Calculated properties

Co2RhRu (space group P3m1) / revPBE / net magnetic moment μ 0.76 Bohr magnetons per atom
VBr3, sheet, +1% biaxial strain in its plane / LAK / net magnetic moment μ 0.50 Bohr magnetons per atom
MnSr2TeO6 (space group C2/m) / PBEsol / net magnetic moment μ 0.50 Bohr magnetons per atom
FeMgClBr3, free-standing 2D crystal / WC / net magnetic moment μ 0.67 Bohr magnetons per atom